Crystal & Symmetry & Case & Theory & Result \\
\hline
Be2 Cu1 Ga1 S4 & I-4 & temperature: 300, bands: hse06, carriers: holes, doping: 19 & strained cells' levels (r²SCAN, without spin-orbit coupling) & hole deformation potential Ξh 1.1 eV \\
Sr2CdN2 & I4/mmm & temperature: 300, bands: hse06, carriers: holes, doping: 19 & strained cells' levels (r²SCAN, without spin-orbit coupling) & hole deformation potential Ξh 2.0 eV \\
GeP2 & Pnma & temperature: 300, bands: hse06, carriers: holes, doping: 19 & strained cells' levels (r²SCAN, without spin-orbit coupling) & hole deformation potential Ξh 2.1 eV \\
cesium hexachloroniobate(V) (CsNbCl6) & R-3 & temperature: 300, bands: hse06, carriers: holes, doping: 19 & strained cells' levels (r²SCAN, without spin-orbit coupling) & hole deformation potential Ξh 0.4 eV \\
lanthanum trihydride (LaH3) & P63cm & temperature: 300, bands: hse06, carriers: holes, doping: 19 & strained cells' levels (r²SCAN, without spin-orbit coupling) & hole deformation potential Ξh 0.3 eV \\
Be2 Pd1 S3 & P42/mmc & temperature: 300, bands: hse06, carriers: holes, doping: 19 & strained cells' levels (r²SCAN, without spin-orbit coupling) & hole deformation potential Ξh 1.0 eV \\
AlGeSbTe & P3m1 & temperature: 300, bands: hse06, carriers: holes, doping: 19 & strained cells' levels (r²SCAN, without spin-orbit coupling) & hole deformation potential Ξh 3.3 eV \\
wurtzite zinc sulphide & - & temperature: 300, bands: hse06, carriers: holes, doping: 19 & strained cells' levels (r²SCAN, without spin-orbit coupling) & hole deformation potential Ξh 1.9 eV \\
Cl15 Cs3 Nb2 & P-1 & temperature: 300, bands: hse06, carriers: holes, doping: 19 & strained cells' levels (r²SCAN, without spin-orbit coupling) & hole deformation potential Ξh 0.3 eV \\
As1 Ge2 P3 & Pnma & temperature: 300, bands: hse06, carriers: holes, doping: 19 & strained cells' levels (r²SCAN, without spin-orbit coupling) & hole deformation potential Ξh 2.4 eV \\
Bi1 Br6 Cs2 Li1 & Fm-3m & temperature: 300, bands: hse06, carriers: holes, doping: 19 & strained cells' levels (r²SCAN, without spin-orbit coupling) & hole deformation potential Ξh 1.1 eV \\
Cu3 Pd1 Ta1 Te4 & P-43m & temperature: 300, bands: hse06, carriers: holes, doping: 19 & strained cells' levels (r²SCAN, without spin-orbit coupling) & hole deformation potential Ξh 1.6 eV \\
Bi1 Br6 Y1 & R3 & temperature: 300, bands: hse06, carriers: holes, doping: 19 & strained cells' levels (r²SCAN, without spin-orbit coupling) & hole deformation potential Ξh 1.0 eV \\
Cs2TlBiBr6 & P21/c & temperature: 300, bands: hse06, carriers: holes, doping: 19 & strained cells' levels (r²SCAN, without spin-orbit coupling) & hole deformation potential Ξh 3.2 eV \\
K2In2SnO6 & C2/m & - & strained cells' levels (r²SCAN, without spin-orbit coupling) & hole deformation potential Ξh 1.5 eV \\
Be2 S3 Zn1 & Imm2 & temperature: 300, bands: hse06, carriers: holes, doping: 19 & strained cells' levels (r²SCAN, without spin-orbit coupling) & hole deformation potential Ξh 2.9 eV \\
Al1 Na1 S2 & R-3m & temperature: 300, bands: hse06, carriers: holes, doping: 19 & strained cells' levels (r²SCAN, without spin-orbit coupling) & hole deformation potential Ξh 2.5 eV \\
Al4 B2 O9 & Cmc21 & temperature: 300, bands: hse06, carriers: holes, doping: 19 & strained cells' levels (r²SCAN, without spin-orbit coupling) & hole deformation potential Ξh 1.4 eV \\
Ge1 Pd1 S3 & Pmma & temperature: 300, bands: hse06, carriers: holes, doping: 19 & strained cells' levels (r²SCAN, without spin-orbit coupling) & hole deformation potential Ξh 1.4 eV \\
Ga2 P4 Zn1 & P21 & temperature: 300, bands: hse06, carriers: holes, doping: 19 & strained cells' levels (r²SCAN, without spin-orbit coupling) & hole deformation potential Ξh 2.0 eV \\
Al1 N2 P1 & Cc & temperature: 300, bands: hse06, carriers: holes, doping: 19 & strained cells' levels (r²SCAN, without spin-orbit coupling) & hole deformation potential Ξh 2.9 eV \\
Mg6 N2 P1 Sb1 & P4/mmm & temperature: 300, carriers: holes, doping: 19 & r2SCAN & hole deformation potential Ξh 3.1 eV; AMSET input high-frequency relative permittivity 9.0 \\
Bi1 Na1 Te2 & R-3m & temperature: 600, carriers: holes, doping: 19 & r2SCAN & hole deformation potential Ξh 1.6 eV; AMSET input high-frequency relative permittivity 11.9 \\
Ge1 S1 Se1 & Cc & temperature: 300, bands: hse06, carriers: holes, doping: 19 & strained cells' levels (r²SCAN, without spin-orbit coupling) & hole deformation potential Ξh 1.2 eV \\